| compound | space group | functional | NN Zn–Sb separation [Å] | NN Zn–Bi separation [Å] | NN Ba–Bi separation [Å] |
|---|---|---|---|---|---|
| Ba3Zn2Bi2Sb2 | C2/m | r2SCAN+rVV10 | 2.78 | 2.86 | 3.42 |